Simulation summary

We ran DFT-LDA on rock salt AlN with Zn on 8.33% of the cation sites and O on 8.33% of the anion sites (stress-free, one quasi-random Al44Zn4N44O4 cell) (remark: not checked against measurements) and found that its a is 4.032 Å.
We ran rev-vdW-DF2 on CH2CO on Ru(10-15) (remark: this method missed its lab check) and found that its adsorption energy ΔE_ads (exothermic negative) is -2.38 eV and its formation energy relative to CH4(g), H2O(g) and H2(g) is 1.48 eV.
We ran scalar-relativistic LDA on a neutral Ga atom interacting with a neutral Ge atom in vacuum (lowest electronic state found, classical scattering by the repulsive part of the potential, by centre-of-mass energy) (remark: not checked against measurements) and found that its σm at 100 eV is 3.63 Å², its σm at 300 eV is 2.33 Å², its σm at 1000 eV is 1.29 Å² and its σm at 3000 eV is 0.660 Å².
We ran r2SCAN+rVV10//rev-vdW-DF2 on the reaction CpH* → (Cp)* + H* on Ni/Si-terminated NiSi(010) (axes b < a < c) (remark: the same calculation in rev-vdW-DF2 missed its lab check) and found that its transition-state energy relative to the adsorbed reactant is 0.97 eV and its saddle-point energy with respect to the gaseous reactant is -1.76 eV.
When lanthanum replacing silicon in beta-silicon nitride (charge -1, La relaxed off the site, like an interstitial beside a vacancy, no free-carrier scattering, 1e20 defects/cm³, averaged over directions) is calculated with r2SCAN + T-matrix and Boltzmann transport (remark: this method missed its lab check on dopants that give free carriers; the defect's scattering is probably a little low; this method makes the pure crystal's conductivity far too high), the 300 K thermal resistivity rise due to defects is 13 m K/kW.
When the reaction cyclo[C(CH3)CH2CH2CH2CH2]* → cyclo[C(CH3)CH2CH2CH2CH]* + H* on Al3Sc(111) is calculated with non-spin-polarized r2SCAN+rVV10//rev-vdW-DF2 (remark: the same calculation in rev-vdW-DF2 missed its lab check; these minima needn't be the lowest), the forward reaction barrier relative to the local minimum directly before the TS is 0.557 eV and the Ea,rev from the local minimum directly following the TS is 0.690 eV.
We ran ωB97M-V//ωB97X-D3(BJ) on the gas-phase dissociation Rh(acac)(cod)⁻ → Rh(cod) + acac⁻ (acac: acetylacetonato, cod: 1,5-cyclooctadiene) (remark: not checked against measurements; the ion is at best metastable) and found that its energy of dissociation at 0 K is 1.49 eV.
We ran r2SCAN+rVV10 on the reaction Mg(C5H5)2(g) → MgC5H5* + C5H5* (dissociative adsorption; MgC5H5 goes to the P atom and C5H5 to the In atom) at two bonded surface atoms (bare In and bare P) on bare InP(110) surface (1.47 nm² cell) and found that its length of the newly formed Mg-P bond in the product is 2.68 Å and its length of the newly formed C-In bond in the product is 2.50 Å.
When ZrO2 in the polar orthorhombic Pca2_1 structure with Gd replacing 3.12% and Ga replacing 3.12% of the cations, charge-balanced by vacancies on 1.56% of the O sites (stress-free, one quasi-random Zr30GdGaO63 cell, lowest unconstrained path found for polarization reversal in 32 formula units) is calculated with HSE06 on r2SCAN+rVV10 geometries (remark: not checked against measurements; its saddle is one of uniform reversal), the energy barrier to polarisation reversal, ΔEb is 20.7 meV per formula unit.
We ran GGA-PBEsol on an amorphous SiO2 film with Pt(111) top and bottom electrodes (interface 1) (remark: one small model of the interface; the same calculation in HSE06 failed its lab check) and found that its electron Schottky barrier height at the metal/oxide interface is 3.14 eV.
We ran PBEsol on HSE06 geometries on the complex formed by silicon replacing zinc and a zinc vacancy defect in wurtzite zinc(II) oxide (charge +2, spin 1, about Cs symmetry, nucleus: Zn with 4 O at 1.94 to 2.00 Å, 2.0 Å from the atom with the most spin, mean of 2 alike, the higher in isotropic coupling's size of 2 such) (remark: the isotropic part lacks core polarization) and found that its ⁶⁷Zn Fermi contact parameter a is -8.01 MHz and its axial component (A∥ − A_iso)/2 of the ⁶⁷Zn hyperfine tensor is -1.23 MHz.
We ran rev-vdW-DF2 on solid Sn2(OiPr)2Cl2 (molecular crystal, space group P21/c, 2 formula units per primitive cell) and found that its mean distance between bonded tin and chlorine atoms is 2.602 Å, its mean distance between bonded tin and oxygen atoms is 2.196 Å, its nearest Cl–H distance between neighboring molecules is 2.77 Å, its nearest C–H distance between neighboring molecules is 2.84 Å, its nearest Cl–C distance between neighboring molecules is 3.49 Å and its nearest Sn–Cl distance between neighboring molecules is 3.09 Å.
We ran r2SCAN+rVV10 on the etch step (*Ge)2(*SiH)GeH + Cl2(g) → (*Ge)(*SiH)GeHCl + *GeCl (Cl2 breaking the Ge-Ge back bond) on Si0.5Ge0.5(100)-(2×1), with one H on each dimer atom (1.22 nm² cell) (remark: one random arrangement of the alloy) and found that its length of the new Ge-Cl bond in the product (shorter of two) is 2.20 Å and its length of the new Ge-Cl bond in the product (longer of two) is 2.27 Å.
We ran DFT-LDA on cation-deficient wurtzite Ga0.75Sc0.25N with 4.17% of cation sites vacant to compensate O on 12.5% of anion sites (stress-free, one quasi-random Ga34Sc12N42O6 cell, uniform polarization reversal through the layered hexagonal structure) (remark: not checked against measurements) and found that its energy barrier to polarisation reversal, ΔEb is 221.5 meV per formula unit and its energy of the switched state referenced to the as-built state, dopants staying on the same sites is 6.8 meV per formula unit.
We ran PBE0-D3(BJ)//ωB97X-D3(BJ) on gaseous MoCl(CO)5⁺ (triplet, cation of: pentacarbonylchloromolybdenum) (remark: the singlet is spin-contaminated, so the true gap is probably about twice this) and found that its S–T gap E_singlet − E_triplet (without ZPVE) is 0.21 eV.
We ran DD-RSH-CAM on hafnium replacing beryllium in wurtzite beryllia [No. 186] and found that its shortest Hf–O bond length, q = +2 is 1.91 Å, its distance of the Hf atom from the lattice site, charge +2 is 0.17 Å, its shortest Hf–O bond length, q = +1 is 1.93 Å, its distance of the Hf atom from the lattice site, charge +1 is 0.25 Å, its shortest Hf–O bond length, q = 0 is 2.02 Å and its distance of the Hf atom from the lattice site, charge 0 is 0.30 Å.
When O interstitial in amorphous In2O3 (at a site where it rests at charge 0 as a peroxide ion, with O bonded to In at 2.15 Å, In at 2.40 Å, and O bonded to In at 2.20 Å, In at 2.23 Å, In at 2.26 Å, Fermi level at the conduction band minimum, against ½O2) is calculated with HSE06 (relaxed in HSE06) (remark: a learned potential made the glass; not checked against measurements, and a related check on crystals missed; one site in one model), the formation energy at charge 0 is 0.99 eV, the formation energy at charge -1 is 1.08 eV and the formation energy at charge -2 is 0.14 eV.
When a free-standing 1 nm diameter [0001] nanowire of Os [P63/mmc] (24 atoms per repeat) is calculated with r²SCAN (remark: magnetic here, unlike the bulk, perhaps spuriously; functionals differ widely on its moments), the largest local magnetic moment on any atom is 0.72 μB, the min. on-site moment μ_min (negative if antiparallel to μ_max) is -0.10 μB and the sum of local magnetic moments per 24-atom cell is 3.42 μB.
We ran GGA-PBEsol on the band of the bend of OH bonded to Hf (mixed with the torsion of OH bonded to Si; Hf-O stretch of OH bonded to Hf; one mode per cell) at the reacting site after the step Hf-O-H* + HfCl4 → Hf-O-HfCl3* + HCl (earlier: HfCl4 binds at O-H and loses Cl as HCl, then H2O replaces the grafted group's Cl with OH, releasing HCl (three times)) on α-cristobalite SiO2(101) with a single-silanol density of 4.9 nm⁻² (1.6 nm² cell) (remark: not checked against measurements; the product may have lower forms) and found that its IR intensity per cell with the field normal to the surface is 6.7 km/mol.
When Mo(CO)6 adsorbed on a full inhibitor layer of methanethiol (bound by MeSH → CH3S* + ½ H2; 8.1 per nm²) on bare (110) face of tungsten (1.48 nm² cell, gas at 10 Pa) is calculated with transition-state theory on optB88-vdW//r2SCAN+rVV10 (remark: not checked against measurements; with estimated vibrations), the log10 of the equilibrium site occupancy (fraction of sites) by the intact molecule at 250 °C, neglecting reactions is -8.4.
We ran transition-state theory on r2SCAN-D4//PBE0-D3(BJ) on the gas-phase reaction Si(nPr)Cl3 + NH3 → SiCl3(NH2) + C3H8 (remark: not checked against measurements; the barrier from the reactants' complex may be much higher) and found that its log10 of the reaction frequency per molecule (s⁻¹) in 100 Pa of co-reactant at 200 °C is -19.1, its log10 of the reaction frequency per molecule (s⁻¹) in 100 Pa of co-reactant at 300 °C is -15.4 and its log10 of the reaction frequency per molecule (s⁻¹) in 100 Pa of co-reactant at 400 °C is -12.7.
We ran r2SCAN+rVV10 on the reaction BuPO3H2 → O2P(OH)Bu* + H* (by O-H scission; BuPO3H2 = butylphosphonic acid) on bare Pt(111) (1.07 nm² cell) (remark: its electronic state is in doubt) and found that its O–H separation at the saddle point for the bond that breaks is 1.47 Å, its lower limit of the transition-state imaginary frequency is 499 1/cm and its ZPE correction to the transition-state energy, relative to the separated reactants is -0.17 eV.
When the nonpolar orthorhombic Pbcn polymorph of Hf0.5Zr0.5O2 at an Sc cation fraction of 6.25% and a compensating O-vacancy site fraction of 1.56% (stress-free, one quasi-random Hf15Zr15Sc2O63 cell) is calculated with r2SCAN+rVV10, the effective coordination number of O is 2.9 and the average bond distance of O to its bonded neighbors is 2.085 Å.
When Mn on Hf's site in HfO2 [Pca21] is calculated with r²SCAN, the shortest Mn–O bond length, q = +1 is 1.90 Å, the distance of the Mn atom from the lattice site, charge +1 is 0.34 Å, the shortest Mn–O bond length, q = -2 is 2.07 Å and the distance of the Mn atom from the lattice site, charge -2 is 0.11 Å.